Q: What does r2SCAN meta-GGA give for LaRhPdAu (space group Pmmm)?
A: The average Bader volume of La is 17.9 Å³, the average Bader volume of Rh is 18.6 Å³, the average Bader volume of Pd is 18.0 Å³ and the average Bader volume of Au is 20.7 Å³.

Task: estimate the r2SCAN meta-GGA result for Mg7Ga3 (space group C2/m).
Answer: C46 -0.4 GPa